First-principles data

a-InGaZnO₄ at a low density of 5.24 g/cm³, O atom (bonded to 1 In and 2 Ga at 1.83 to 2.14 Å), defect-free quenched configuration #4
functional: HSE06 on r²SCAN geometries
remark: such values missed their lab check; a learned potential made the glass
¹⁷O NMR quadrupolar coupling parameter C_Q: 3.93 MHz